DFT results

Compound & Space group & Theory & Bulk modulus B_0 [GPa] \\
\hline
rhombohedral ordered Hg0.5Cd0.5 & #166 & r2SCAN meta-GGA & 39 \\